Compound & Case & Functional & Remark & Result \\
\hline
reaction Rh(EtCp)* + O* → Rh(cyclo[C(CHCH3)CHCHCHCH])* + OH* on Rh(100) & - & r2SCAN+rVV10//rev-vdW-DF2 & this method puts whole depositions too far uphill; an adsorbate's ring lies on the surface, and has nearly left its metal & reaction energy (each species adsorbed separately) -0.77 eV \\
the reaction Ni(Cp)* + H* → Ni* + CpH* on Al-terminated NiAl(100) & - & r2SCAN+rVV10//rev-vdW-DF2 & this method puts whole depositions too far uphill & reaction energy (each species adsorbed separately) 0.48 eV \\
reaction Al(C2H5)(Cp)* → Al(C2H5)* + (Cp)* on Al/Ru-terminated RuAl(110) & - & r2SCAN+rVV10//rev-vdW-DF2 & this method puts whole depositions too far uphill; an adsorbate's ring lies on the surface, and has nearly left its metal; the slab's lower magnetic state isn't used & reaction energy (each species adsorbed separately) -0.46 eV \\
the reaction SiH2I2* → SiHI2* + H* on Si-terminated NbSi2(10-12) precovered with 13.7 Si per nm² & 1.53 nm² cell & r2SCAN+rVV10//rev-vdW-DF2 & not checked against measurements; the layer has a lower arrangement that the search missed & reaction energy (each species adsorbed separately) -1.09 eV \\
α-cristobalite SiO2(101) surface with 4.9 single silanol groups/nm² & reaction O-GaEt(OH)* + H2O → O-Ga(OH)2* + C2H6 (co-reactant's ligand exchange; following O-H* + GaEt3 → O-GaEt2* + C2H6 and then O-GaEt2* + H2O → O-GaEt(OH)* + C2H6; the grafted Ga is bonded to one O and one OH of the surface), cell area 1.63 nm² & rev-vdW-DF2//r2SCAN+rVV10 & not checked against measurements & reaction energy (from the separated reactants to the separated products) 0.04 eV; reaction energy (from the separated reactants to the separated products, at the best site found) -0.49 eV; reaction energy (from the separated reactants to the adsorbed products, before desorption) -0.25 eV; desorption energy of the gaseous product 0.29 eV \\
the reaction Ni(CH2CHCH2)(Cp)* + H* → Ni(CH2CHCH2)* + CpH* on Al-terminated Ni2Al3(10-11) & - & r2SCAN+rVV10//rev-vdW-DF2 & this method puts whole depositions too far uphill & reaction energy (each species adsorbed separately) -2.77 eV \\
conversion of the ring species cyclo[C(CH2)CHCHCHCH]* to cyclo[C(CH)CHCHCHCH]* with release of H* onto Ir(100) & - & r2SCAN+rVV10//rev-vdW-DF2 & not checked against measurements & reaction energy (each species adsorbed separately) 0.04 eV \\
hydroxylated β-Ga2O3 substrate, (010) face, OH site density 5.8 nm^-2 (terminal) and 5.8 nm^-2 (bridging) & reaction O-H* + In(NMe2)3 → O-In(NMe2)2* + HNMe2 (first ligand exchange), 1.37 nm² supercell & ωB97M-V//r2SCAN+rVV10 & not checked against measurements & reaction energy (from the separated reactants to the separated products) -1.77 eV; reaction energy (from the separated reactants to the separated products, at the best site found) -2.82 eV; reaction energy (from the separated reactants to the adsorbed products, before desorption) -1.74 eV; desorption energy of the gaseous product -0.03 eV \\
decomposition of MoF5* into MoF4* and F* over the Mo/Si-terminated (110) facet of MoSi2 in its tetragonal phase & - & r2SCAN+rVV10//rev-vdW-DF2 & this method puts whole depositions too far uphill & reaction energy (each species adsorbed separately) -0.61 eV \\
InGaZnO4 glass & reaction Zn-O + H2 → Zn-H + H-O of one molecule with one Zn-O bond, at one 1.99 Å bond picked for a low product, with the attacked Zn bonded to 4 O, and the leaving O to 1 Ga, 1 Zn and 1 In at angles of 100° and 116° to the bond & r2SCAN on r2SCAN+rVV10 geometries & the same calculation in r2SCAN+rVV10 missed its lab check on reaction energies; a learned potential made the glass; other bonds change too; the search is unsure in glasses with a metal; reducing the cations instead may be far more favourable; includes a lasting rearrangement of the glass & reaction energy (from the free gas and the empty glass, negative if favourable) -0.20 eV \\
Si2N2O glass & reaction Si-N + CH3OH → Si-OCH3 + H-N of one molecule with one Si-N bond, for one typical Si–N bond of length 1.75 Å, Si bound to 1 O and 3 N, departing N bound to 3 Si, Si–N–Si angles of 87° and 134° to this bond & r2SCAN+rVV10 & this method missed its lab check on reaction energies; a learned potential made the glass; other bonds change too; the attacked bond doesn't fully break & reaction energy (from the free gas and the empty glass, negative if favourable) 1.77 eV \\
reaction Cu(dmap)* → Cu* + dmap* on Al/Cu-terminated η2-CuAl(001) (axes b < c < a) & dmap: 1-dimethylamino-2-propoxide & optB88-vdW//rev-vdW-DF2 & this method puts whole depositions too far uphill & reaction energy (each species adsorbed separately) -0.05 eV \\
organosilicate glass (SiCOH) with one methyl group to each Si (modelled as Si22C22O33H66) & reaction Si-CH3 + HBr → Si-Br + CH4 of one molecule with one Si-CH3 bond, mean over 3 typical bonds & r2SCAN+rVV10 & this method missed its lab check on reaction energies; the glass is a bond-switching model & reaction energy (from the free gas and the empty glass, with the by-product removed to the gas, negative if favourable) -1.02 eV \\
elementary step CH3CH2I* → CH3CHI* + H* on I-covered Ru(0001) with 4.9 preadsorbed I atoms per nm² & supercell area of 1.02 nm² & RPBE//rev-vdW-DF2 & not checked against measurements & reaction energy (each species adsorbed separately) 1.01 eV \\
the reaction CH3CCHCCH3* → CH3CCHCCH2* + H* on Co/Si-terminated CoSi2(110) & - & optB88-vdW//rev-vdW-DF2 & not checked against measurements & reaction energy (each species adsorbed separately) 0.39 eV \\
bond-breaking step that turns adsorbed SiCl3N(CH3)2 into adsorbed SiCl2N(CH3)2 plus chlorine adatom on Si/Ti-terminated Ti5Si3(0001) & - & RPBE//rev-vdW-DF2 & not checked against measurements; the program warned about an electronic state & reaction energy (each species adsorbed separately) -3.56 eV \\
hydrogen-passivated Si(100)-2×1 surface with one hydrogen atom on each dimer atom & etch step (*Si)2(*SiH)SiH + F2(g) → (*Si)2SiHF + *SiHF (F2 breaking the Si-Si dimer bond; biaxially strained by -2%), cell area 1.14 nm² & r2SCAN+rVV10 & not checked against measurements & reaction energy (from the separated reactants to the product, at the best site found) -7.87 eV \\
the reaction CH3NC(CH3)(O)NCH3* → CH3NC(CH3)O* + CH3N* on Cu(111) & - & RPBE//rev-vdW-DF2 & not checked against measurements & reaction energy (each species adsorbed separately) -1.82 eV \\
the reaction NiCl2* + Si* → NiCl* + SiCl* on Ni/Si-terminated NiSi(010) (axes b < a < c) & - & optB88-vdW//rev-vdW-DF2 & this method puts whole depositions too far uphill & reaction energy (each species adsorbed separately) -0.62 eV \\
silicon-rich hydrogenated amorphous silicon nitride (SiN:H) with 13% H (modelled as Si52N56H16) & reaction Si-H + H2 → Si-H + H2 of one molecule with one Si-H bond, lowest found in a search over such bonds & r2SCAN+rVV10 & this method missed its lab check on reaction energies; the glass is a bond-switching model; an exchange, so it measures only a rearrangement of the glass & reaction energy (from the free gas and the empty glass, with the by-product removed to the gas, negative if favourable) 0.00 eV \\
*Si3H8 + *I → *SiH3SiH2SiH2 + *HI over Si-terminated HfSi(210) (cell axes b < c < a) & - & r2SCAN+rVV10//rev-vdW-DF2 & not checked against measurements; an adsorbate has partly split & reaction energy (each species adsorbed separately) 1.10 eV \\
HfSiO4 glass & reaction Si-O + HCl → Si-Cl + H-O of one molecule with one Si-O bond, lowest located in a site search for this bond type & r2SCAN+rVV10 & this method missed its lab check on reaction energies; a learned potential made the glass; the search is unsure in glasses with a metal; the attacked bond doesn't fully break & reaction energy (from the free gas and the empty glass, negative if favourable) -0.64 eV \\
In2O3 glass & reaction In-O + H2S → In-SH + H-O of one molecule with one In-O bond, single typical site: bond length 2.14 Å, In under attack with 6 O neighbors, departing O with 3 In neighbors and angles to the bond of 100° and 118° & rev-vdW-DF2 on r2SCAN+rVV10 geometries & the same calculation in r2SCAN+rVV10 missed its lab check on reaction energies; a learned potential made the glass; other bonds change too; the search is unsure in glasses with a metal; the molecule falls apart with no barrier; the attacked bond doesn't fully break & reaction energy (from the free gas and the empty glass, negative if favourable) 2.76 eV \\
hydrogenated amorphous silicon carbide (a-SiC:H, 42 at.% H, Si40C44H60 cell) & reaction Si-CH3 + CH3OH → Si-OCH3 + CH4 of one molecule with one Si-CH3 bond, for one 1.85 Å bond chosen for a low-energy transition state, attacked Si bonded to 4 C, leaving C bonded to 3 H and 1 Si at 105°, 111° and 116° to that bond & rev-vdW-DF2 on r2SCAN+rVV10 geometries & the same calculation in r2SCAN+rVV10 missed its lab check on reaction energies; the glass is a bond-switching model & reaction energy (from the free gas and the empty glass, with the by-product removed to the gas, negative if favourable) -1.19 eV \\